With GGA-PBEsol, we obtain for a neutral Zr-on-Al antisite in ScZrTiAl (P4/nmm) (32-atom cell, from the pure elements) a ΔE_f of 1.7 eV.